| formula | symmetry | system | method | result | experiment |
|---|---|---|---|---|---|
| ScZr3C3Br2 | P2/m | - | r²SCAN | V/N 17.1 Å3/atom | - |
| Zr3Al | I4/mmm | - | r²SCAN | heat of formation -0.28 eV per atom | - |
| NaLi5Ni6Sn6 | P21/m | (102) surface, no spin | r²SCAN | surface formation energy 0.70 J/m2 | - |
| Al2In2LiAs3Te2 | I-4m2, no. 119 | - | HSE06 | calculated minimum direct band gap 1.73 eV; calculated electronic band gap Eg with SOC included 1.56 eV | - |
| scandium titanium nitride ScTiN2 | P4/nmm, no. 129 | - | r²SCAN | density ρ 4.84 g/cc; formation energy ΔEcp relative to the most competing phases 24 meV/atom; atomisation energy per atom 6.61 eV per atom; density of states at the Fermi level 0.25 per eV per atom | - |
| RhTi4Te10 | C2/m | - | r2SCAN+rVV10 | density ρ 6.40 g/cc; formation energy ΔEcp relative to the most competing phases 16 meV/atom; atomisation energy per atom 4.11 eV per atom; density of states at the Fermi level 0.13 per eV per atom | - |
| Co5NiLi9Si5O20 | Pc, no. 7 | - | r2SCAN+U | modulus of rigidity (G) 47 GPa; Young's modulus 122 GPa | - |
| Sr-Rh-Zn compound Sr3RhZn2 | Pnma, no. 62 | - | r2SCAN+rVV10 | compression modulus 30 GPa | - |
| ThBeSiO5 | P21/c, no. 14 | - | r²SCAN | modulus of rigidity (G) 80 GPa; Young's modulus 206 GPa | - |
| cadmium telluride CdTe | P6422, no. 181 | - | r2SCAN+rVV10 | density ρ 6.45 g/cc; formation energy ΔEcp relative to the most competing phases 74 meV/atom; atomisation energy per atom 2.34 eV per atom | CdTe (F-43m): cohesive energy 2.2 eV per atom; CdTe (zincblende, F-43m): density 5.87 g/cm³ |
| actinium niobium oxide AcNbO4 | P2/c, no. 13 | - | PBEsol | magnetization M 0.00 μB per atom | - |
| Sn15AlCd7MoMg8As32 | P-4, no. 81 | (110) surface plane | r2SCAN+rVV10 | surface formation energy 0.72 J/m2 | - |